CoAl (Pm-3m), P trapped at a vacancy of Al by RPBE on rescaled r2SCAN geometries (remark: not checked against measurements; run without spin, though r2SCAN would give the crystal moments; the small cell strains the interstitial, raising its energy) → common logarithm of the vacancy content per matrix atom that puts half of the P in P–vacancy complexes at 100 °C -95.9, common logarithm of the vacancy content per matrix atom that puts half of the P in P–vacancy complexes at 400 °C -53.1, common logarithm of the vacancy content per matrix atom that puts half of the P in P–vacancy complexes at 800 °C -33.2
Ni3Al (Pm-3m), P trapped at a vacancy of Al by r2SCAN+rVV10 on rescaled r2SCAN geometries (remark: not checked against measurements; run without spin, though r2SCAN would give the crystal moments) → common logarithm of the vacancy content per matrix atom that puts half of the P in P–vacancy complexes at 100 °C -55.9, common logarithm of the vacancy content per matrix atom that puts half of the P in P–vacancy complexes at 400 °C -31.9, common logarithm of the vacancy content per matrix atom that puts half of the P in P–vacancy complexes at 800 °C -20.8